Simulation summary

crystal	space group	case	theory	remark	result	measured
WRuAl	No. 151	lattice parameters set to WCuAl values	PBEsol	-	phonon-limited in-plane resistivity ρab at 300 K 118.7 uOhm cm; c-axis resistivity due to electron-phonon scattering at 300 K 94.25 uOhm cm; total EPC strength λ 0.883; electronic mean free path ℓ at 300 K 1.524 nm	-
Ti₄Zn₃	No. 191	-	r2SCAN	doubtful	phonon-limited in-plane resistivity ρab at 300 K 61.08 uOhm cm; c-axis resistivity due to electron-phonon scattering at 300 K 70.09 uOhm cm; total EPC strength λ 0.926; electronic mean free path ℓ at 300 K 1.724 nm	-
AlB2-type hafnium diboride	No. 191	-	PBEsol	-	phonon-limited in-plane resistivity ρab at 300 K 4.429 uOhm cm; total EPC strength λ 0.122; electronic mean free path ℓ at 300 K 48.58 nm	resistivity 10 μΩ cm
YPdAl5	P4/mmm	on the lattice of YNiAl5	r2SCAN	-	phonon-limited in-plane resistivity ρab at 300 K 7.616 uOhm cm; c-axis resistivity due to electron-phonon scattering at 300 K 17.96 uOhm cm; total EPC strength λ 0.243; electronic mean free path ℓ at 300 K 18.10 nm	-
La₃CaMg₂	No. 123	-	r2SCAN	doubtful	phonon-limited in-plane resistivity ρab at 300 K 54.32 uOhm cm; c-axis resistivity due to electron-phonon scattering at 300 K 462.0 uOhm cm; total EPC strength λ 0.307; electronic mean free path ℓ at 300 K 4.833 nm	-
Ti₂AlC MAX phase	No. 194	-	r2SCAN	-	phonon-limited in-plane resistivity ρab at 300 K 8.384 uOhm cm; c-axis resistivity due to electron-phonon scattering at 300 K 32.78 uOhm cm; total EPC strength λ 0.161; electronic mean free path ℓ at 300 K 15.66 nm	resistivity 23 μΩ cm (300 K), resistivity 39 μΩ cm (300 K)
LaAuAl₃	No. 107	-	r2SCAN	-	phonon-limited in-plane resistivity ρab at 300 K 13.74 uOhm cm; c-axis resistivity due to electron-phonon scattering at 300 K 16.13 uOhm cm; total EPC strength λ 0.222; electronic mean free path ℓ at 300 K 16.78 nm	-
BaGaSi	No. 187	lattice parameters set to BaCuSi values	PBEsol	-	phonon-limited in-plane resistivity ρab at 300 K 70.51 uOhm cm; c-axis resistivity due to electron-phonon scattering at 300 K 306.8 uOhm cm; total EPC strength λ 1.163; electronic mean free path ℓ at 300 K 2.272 nm	-